Computed values

We ran HSE06 on r2SCAN geometries on a Ga atom (bonded to 4 O; 2.97 Å from the defect) at interstitial H (charge -1; as H on metal; nearest metals In at 1.7 Å, Ga at 2.3 Å, Ga at 2.7 Å, Ga at 2.9 Å and Ga at 3.0 Å) in amorphous In-Ga-O with In:Ga = 1:5 (remark: such values missed their lab check; a learned potential made the glass; usually not the lowest form at this charge; includes a lasting rearrangement of the glass) and found that its C_Q (e²qQ/h) of ⁷¹Ga is -24.3 MHz.
When a Ga atom (bonded to 4 O; 3.59 Å from the defect) at an O vacancy (charge 0; the missing O was bonded to 2 Ga and 1 Zn; nearest metals Ga at 1.4 Å, Ga at 1.6 Å, Zn at 2.3 Å, Ga at 2.8 Å and Ga at 3.2 Å) in amorphous Ga-Zn oxide (Ga:Zn = 5:1) is calculated with HSE06 on r2SCAN geometries (remark: such values missed their lab check; a learned potential made the glass), the C_Q (e²qQ/h) of ⁷¹Ga is -8.3 MHz.
We ran r²SCAN on a Ga atom (bonded to 5 O at 1.87 to 2.09 Å) (the higher in coupling of 2 such) in a-Ga2O3 (defect-free, melt-quenched sample 6) (remark: such values missed their lab check; a learned potential made the glass) and found that its C_Q (e²qQ/h) of ⁷¹Ga is 22.3 MHz and its asymmetry parameter η of the electric field gradient tensor is 0.82.
When a Ga atom (bonded to 4 O; 3.64 Å from the defect) at an O vacancy holding two H (charge 0; as two H on metals; the missing O was bonded to 3 Ga; nearest metals Ga at 1.8 Å, Ga at 2.1 Å, Ga at 2.2 Å, Zn at 3.4 Å and Ga at 3.5 Å) in amorphous Ga-Zn-O with Ga:Zn = 2:1 is calculated with LAK on r2SCAN geometries (remark: such values missed their lab check; a learned potential made the glass; the sign means little, as η is near 1), the C_Q (e²qQ/h) of ⁷¹Ga is 20.2 MHz.
When a Ga atom (bonded to 6 O at 1.93 to 2.34 Å) in amorphous In-Ga oxide (In:Ga = 1:1) (defect-free, quenched sample 6) is calculated with HSE06 on r2SCAN geometries (remark: such values missed their lab check; a learned potential made the glass), the C_Q (e²qQ/h) of ⁷¹Ga is 18.0 MHz.
We ran r²SCAN on a Ga atom (bonded to 4 O; 3.59 Å from the defect) at interstitial H (charge -1; as a hydroxyl; nearest metals Ga at 2.4 Å, In at 2.8 Å, Ga at 2.9 Å, Ga at 3.1 Å and Ga at 3.4 Å) in amorphous In-Ga-O with In:Ga = 1:2 (remark: such values missed their lab check; a learned potential made the glass; metals trap two of the electrons, and in HSE06 such forms are almost never as stable as charge +1) and found that its C_Q (e²qQ/h) of ⁷¹Ga is 26.6 MHz and its asymmetry parameter η of the electric field gradient tensor is 0.59.
We ran LAK on r2SCAN geometries on a Ga atom (bonded to 4 O; to 5 O without the defect; 2.22 Å from the defect) at interstitial H (charge -1; as H on metal; nearest metals In at 1.8 Å, Ga at 2.2 Å, Ga at 2.5 Å, Ga at 2.7 Å and In at 2.8 Å) in a-InGaZnO (In:Ga:Zn = 1:4:1) (remark: such values missed their lab check; a learned potential made the glass; usually not the lowest form at this charge; includes a lasting rearrangement of the glass) and found that its C_Q (e²qQ/h) of ⁷¹Ga is 16.6 MHz.
We ran LAK on r2SCAN geometries on a Ga atom (bonded to 4 O; 3.58 Å from the defect) at an O vacancy holding one H (charge -1; as H on metal; the missing O was bonded to 4 Zn; nearest metals Zn at 1.6 Å, Zn at 1.7 Å, Zn at 1.7 Å, Zn at 2.2 Å and Zn at 3.5 Å) in amorphous Ga-Zn oxide (Ga:Zn = 1:5) (remark: such values missed their lab check; a learned potential made the glass; metals trap two of the electrons, and in HSE06 such forms are almost never as stable as charge +1) and found that its C_Q (e²qQ/h) of ⁷¹Ga is 11.1 MHz.